With PBEsol, we obtain for a (001)-oriented slab of NiCu6 (about 8 Å thick ({311} on the underlying cubic axes), with Ag for the outermost Cu) a density of states within about 0.2 eV of the Fermi energy of 0.419 states/eV per atom.
Calculations on In3AlP3Sb (Cm) with SCAN (remark: doubtful: so small a gap may close between the k-points) yield a calculated energy band gap of 0.02 eV.
Calculations on a (110)-oriented slab of SrS (about 8 Å thick, with Sn for the outermost Sr) with HSE06@PBE yield a calculated lowest direct band-gap energy E_dir of 1.799 eV.
With PBEsol, we obtain for a 2D form of SnBiSbSe4 (remark: doubtful) a VBM depth below vacuum of 5.47 eV.
With PBE, we obtain for a (111)-oriented surface of fluorite-type NiSi2 (6.2 Å film) a density of states at the Fermi energy of 0.606 states/eV per atom.
With rev-vdW-DF2, we obtain for a sheet of 3R-MoTe2 (R3m) (1 layer) a formation energy per atom of -0.14 eV per atom.
With r2SCAN, we obtain for a (100)-oriented surface of Sc3CoC4 (Immm) (8.5 Å film) a density of states within about 0.2 eV of the Fermi energy of 0.532 states/eV per atom.
Calculations on Pd (Fm-3m) with PBE (remark: doubtful) yield a density of states within about 0.4 eV of the Fermi energy of 1.679 states/eV per atom.